Compound & Symmetry & System & Method & Remark & Result \\
\hline
(Y₀.₃₇₅Gd₀.₆₂₅)₂O₃ & Ia-3 & random mixed crystal & r2SCAN meta-GGA & - & formation energy -3.78 eV per atom \\
(001)-oriented Gd2 Ge1 O5 surface & Pnma & top layer O, then Gd & r2SCAN meta-GGA & - & empty surface states below conduction bottom 2.27 eV; tensile surface stress averaged over directions 2.6 N/m \\
orthorhombic dicobalt silicide & - & neutral cobalt vacancy, site 4c at 0.17 0.25 0.56, Co-rich & r2SCAN meta-GGA & - & unrelaxed formation energy 1.34 eV; change of net moment -1.1 μB \\
wurtzite gallium(III) nitride & P6₃mc & pair made of a calcium-on-gallium substitution and an interstitial fluorine atom & HSE06 hybrid DFT & Ca_Ga–F_i(0) can rearrange into a lower defect; Ca_Ga–F_i can rearrange into a lower defect; another spin is within 0.1 eV & net spin moment (charge 0) 2 μB \\
RhSb & Pnma & neutral Rh vacancy, Rh-rich & r2SCAN meta-GGA & - & unrelaxed formation energy 1.32 eV; change of net moment 0.0 μB \\
CdP2 & Pna21 & P vacancy, site 4a at 0.01 0.73 0.15 & r2SCAN with HSE06 band edges & - & zero phonon line (hole capture at charge -1) 1.08 eV; relaxation energy (hole capture at charge -1) 0.38 eV; mean phonon energy (hole capture at charge -1) 15 meV; classical barrier to nonradiative capture (hole capture at charge -1) 0.33 eV; emission peak if radiative (hole capture at charge -1) 0.70 eV; emission width at 300 K (hole capture at charge -1) 0.33 eV \\
LiMg2RuH7 & P63/mmc & interstitial Li & r2SCAN with HSE06 band edges & - & transition level above valence band (+1/0) 4.19 eV; transition level below conduction band (+1/0) 0.35 eV \\
rhombohedral tungsten disulphide & - & - & r2SCAN+rVV10 with HSE06 band edges & - & p type limit above valence band -1.95 eV; n type limit below conduction band -0.90 eV \\